When the Ca-Au-Ga-Al compound CaAu2GaAl in I-4m2 is calculated with DFT (r2SCAN), the interband ε2 (3 eV) is 7.2 and the interband ε2 (5 eV) is 5.6.
When the Mo-Rh-Ir compound MoRhIr4 in Cmmm is calculated with DFT (r2SCAN), the interband ε2 (0.5 eV) is 132, the interband ε2 (0.75 eV) is 112, the interband ε2 (1 eV) is 77, the interband ε2 (1.25 eV) is 68, the interband ε2 (1.5 eV) is 61 and the interband ε2 (2 eV) is 45.
When the Y-Zr-Rh compound YZrRh in P-62m is calculated with DFT (r2SCAN), the interband ε2 (3 eV) is 15 and the interband ε2 (5 eV) is 7.9.
We ran DFT (r2SCAN) on HfMoMn4 in F-43m and found that its interband ε2 (3 eV) is 19 and its interband ε2 (5 eV) is 11.
We ran DFT (r2SCAN) on the Zr-Pd compound ZrPd5 in C2/m and found that its interband ε2 (3 eV) is 20 and its interband ε2 (5 eV) is 7.5.
When MgHfCo4 in F-43m is calculated with DFT (r2SCAN), the interband ε2 (0.5 eV) is 65, the interband ε2 (0.75 eV) is 77, the interband ε2 (1 eV) is 56, the interband ε2 (1.25 eV) is 48, the interband ε2 (1.5 eV) is 26 and the interband ε2 (2 eV) is 21.
When La3RhAu2 in C2/m is calculated with DFT (r2SCAN), the interband ε2 (0.5 eV) is 44, the interband ε2 (0.75 eV) is 33, the interband ε2 (1 eV) is 35, the interband ε2 (1.25 eV) is 38, the interband ε2 (1.5 eV) is 37 and the interband ε2 (2 eV) is 11.
We ran DFT (r2SCAN) on the Rh-Pd-Al compound RhPdAl4 in C2/m and found that its interband ε2 (0.5 eV) is 12, its interband ε2 (0.75 eV) is 10, its interband ε2 (1 eV) is 19, its interband ε2 (1.25 eV) is 21, its interband ε2 (1.5 eV) is 19 and its interband ε2 (2 eV) is 21.
We ran DFT (r2SCAN) on Ni3Ir in Imm2 and found that its interband ε2 (0.5 eV) is 130, its interband ε2 (0.75 eV) is 81, its interband ε2 (1 eV) is 62, its interband ε2 (1.25 eV) is 52, its interband ε2 (1.5 eV) is 45 and its interband ε2 (2 eV) is 29.
We ran DFT (r2SCAN) on MgNiZn11 in C2/m and found that its interband ε2 (3 eV) is 15 and its interband ε2 (5 eV) is 3.5.
We ran DFT (r2SCAN) on the Pd-Sn-Bi compound Pd8Sn2Bi in Immm and found that its interband ε2 (0.5 eV) is 83, its interband ε2 (0.75 eV) is 59, its interband ε2 (1 eV) is 45, its interband ε2 (1.25 eV) is 31, its interband ε2 (1.5 eV) is 23 and its interband ε2 (2 eV) is 18.
We ran DFT (r2SCAN) on the titanium tungsten arsenide Ti2W3As4 in Cm and found that its interband ε2 (0.5 eV) is 65, its interband ε2 (0.75 eV) is 43, its interband ε2 (1 eV) is 39, its interband ε2 (1.25 eV) is 30, its interband ε2 (1.5 eV) is 24 and its interband ε2 (2 eV) is 21.
When LaScMg4 in F-43m is calculated with DFT (r2SCAN), the interband ε2 (0.5 eV) is 106, the interband ε2 (0.75 eV) is 69, the interband ε2 (1 eV) is 36, the interband ε2 (1.25 eV) is 25, the interband ε2 (1.5 eV) is 16 and the interband ε2 (2 eV) is 18.
When the tungsten phosphide W2P3 in C2/m is calculated with DFT (r2SCAN), the interband ε2 (3 eV) is 13 and the interband ε2 (5 eV) is 15.
We ran DFT (r2SCAN) on C1 Mn6 N1 Zn2 in P4/mmm and found that its interband ε2 (0.5 eV) is 32, its interband ε2 (0.75 eV) is 33, its interband ε2 (1 eV) is 20, its interband ε2 (1.25 eV) is 19, its interband ε2 (1.5 eV) is 18 and its interband ε2 (2 eV) is 18.
We ran DFT (r2SCAN) on the Ba-Pd-Cu-In compound BaPdCuIn in R3m and found that its interband ε2 (3 eV) is 4.6 and its interband ε2 (5 eV) is 3.5.